Calculated properties

Compound & Space group & Case & Method & Conduction band minimum below the vacuum level [eV] \\
\hline
rhombohedral NaN$_{3}$ & - & (10$\bar{1}$0) face, d$_{slab}$ = 7.4 Å & HSE12s & 2.42 \\
CoO$_{8}$Cl$_{2}$ & R$\bar{3}$, #148 & nanosheet, 1-layer & HISS & 3.85 \\
ZrSnS$_{4}$ & P2$_{1}$, #4 & (100) face, d$_{slab}$ = 12.5 Å & r²SCAN & 5.93 \\
Cu2O3 & Fdd2 & (010) surface, 14.9 Å film & HSE06 & 6.47 \\
TlNiO$_{3}$ & Pnma, #62 & (001) face, d$_{slab}$ = 5.2 Å & PBEsol & 5.76 \\
Mg$_{2}$ZnO$_{3}$ & Ama2, #40 & (010) face, d$_{slab}$ = 7.9 Å & PBEsol & 3.44 \\
BeZn$_{2}$S$_{3}$ & Imm2, #44 & (010) face, d$_{slab}$ = 5.5 Å & PBEsol & 3.52 \\
Pb$_{3}$SnSe$_{4}$ & P4/mmm, #123 & (110) face, d$_{slab}$ = 12.1 Å & LDA & 3.62 \\